Formula & Space group & System & Theory & Remark & Result & experiment \\
\hline
rhombohedral Si3C (11-20) surface & R3m & film 6.8 angstroms in thickness & RPBE & - & density of states within about 0.2 eV of the Fermi level 0.256 states/eV per atom & - \\
rhombohedral GaAlNP & R3m & - & DFT (r2SCAN) & - & density of states within about 0.2 eV of the Fermi level 0.117 states/eV per atom & - \\
4H-Ag (0001) surface & P63/mmc & film 7.3 angstroms in thickness & DFT (r2SCAN) & - & density of states within about 0.2 eV of the Fermi level 0.287 states/eV per atom & - \\
L12 Zr3Al (1 1 1) surface & - & film 10.1 angstroms in thickness & DFT (LDA) & - & density of states within about 0.2 eV of the Fermi level 1.518 states/eV per atom & - \\
NiO & Fm-3m & - & DFT (PBEsol) & not the ground state; doubtful & density of states within about 0.2 eV of the Fermi level 0.781 states/eV per atom; mean Fermi velocity 3.392 10⁵ m/s; largest spin moment on one atom 1.191 μB & ordered moment 1.77 μB (for Ni) \\
SrCd2Sb2 & P-3m1 & - & DFT (PBE) & doubtful & density of states within about 0.2 eV of the Fermi level 0.029 states/eV per atom & - \\
alpha-MoSi2 (0 0 1) surface & I4/mmm & film 11.7 angstroms in thickness & vdW-DF-cx & - & density of states within about 0.2 eV of the Fermi level 0.325 states/eV per atom & - \\
delta′-LiAl3 & - & - & PBE+D3 & - & density of states within about 0.2 eV of the Fermi level 0.310 states/eV per atom; mean Fermi velocity 12.15 10⁵ m/s & - \\
C40 NbSi2 (0001) surface & P6422 & film 4.4 angstroms in thickness & DFT (PBE) & - & density of states within about 0.2 eV of the Fermi level 0.556 states/eV per atom & - \\
alpha-WP2 (1 0 0) surface & - & film 11.1 angstroms in thickness & DFT (PBEsol) & - & density of states within about 0.2 eV of the Fermi level 0.429 states/eV per atom & - \\
tetragonal LaFe2P2 (1 0 1) surface & I4/mmm & film 7.1 angstroms in thickness & DFT (PBEsol) & doubtful & density of states within about 0.2 eV of the Fermi level 1.095 states/eV per atom & - \\
orthorhombic ZrTa2Si6 (0 0 1) surface & C222 & film 13.4 angstroms in thickness & DFT (r2SCAN) & - & density of states within about 0.2 eV of the Fermi level 0.382 states/eV per atom & - \\
CuAl4 & - & (001)-oriented film, thickness ≈ 12 Å, indexed as {311} in the underlying cubic cell, Mg substituted for the outermost Al & DFT (PBE) & - & density of states within about 0.2 eV of the Fermi level 0.400 states/eV per atom & - \\
rock-salt TiC (1 1 0) surface & Fm-3m & film 9.2 angstroms in thickness & DFT (PBE) & - & density of states within about 0.2 eV of the Fermi level 0.373 states/eV per atom & - \\
B2 PdAl & Pm-3m & (110) surface, 8.6 Å film & DFT (PBEsol) & - & density of states within about 0.2 eV of the Fermi level 0.397 states/eV per atom & - \\
rhombohedral ordered AlP0.5As0.5 (11-20) surface & R-3m & film 16.4 angstroms in thickness & DFT (r2SCAN) & - & density of states within about 0.2 eV of the Fermi level 0.300 states/eV per atom & - \\
B2 IrAl (1 1 0) surface & Pm-3m & film 4.2 angstroms in thickness & DFT (PBEsol) & - & density of states within about 0.2 eV of the Fermi level 0.747 states/eV per atom & - \\
orthorhombic PdSn4 (1 1 0) surface & Ccce & film 8.4 angstroms in thickness & WC & - & density of states within about 0.2 eV of the Fermi level 0.450 states/eV per atom & - \\
orthorhombic HfWO4 (0 1 0) surface & Pmmm & film 3.4 angstroms in thickness & DFT (r2SCAN) & - & density of states within about 0.2 eV of the Fermi level 0.438 states/eV per atom & - \\
rutile VO2 & P42/mnm & (100) surface, 9.1 Å film & DFT (PBEsol) & - & density of states within about 0.2 eV of the Fermi level 0.416 states/eV per atom; spin polarisation near the Fermi level 87.57 %; largest spin moment on one atom 0.967 μB & - \\
fcc Ru (1 1 1) surface & - & film 8.7 angstroms in thickness & DFT (r2SCAN) & - & density of states within about 0.2 eV of the Fermi level 1.552 states/eV per atom & - \\
tetragonal GaSb (1 0 0) surface & I-4m2 & film 8.3 angstroms in thickness & DFT (PBE) & - & density of states within about 0.2 eV of the Fermi level 0.382 states/eV per atom & - \\
tetragonal CaNi2As2 & I4/mmm & - & PW91 & - & density of states within about 0.2 eV of the Fermi level 0.517 states/eV per atom & - \\
trigonal In2GaSe4 & P3m1 & nanosheet, layer count 1 & optB88-vdW & - & density of states within about 0.2 eV of the Fermi level 0.434 states/eV per atom & - \\